Computed values

| formula | system | theory | remark | (+1/-1) charge transition level above the VBM of amorphous InGaZn4O7 [eV] |
|---|---|---|---|---|
| Sc-on-Hf substitutional defect near the amorphous HfO2/amorphous InGaZn4O7 heterointerface | at a depth of 0.7 Å in amorphous HfO2 from interface 1, 5-fold coordinated by O | TASK | one site in one model; involves a charge at which the stack's own anions bond to each other; the same calculation in HSE06 missed its lab check | 0.50 |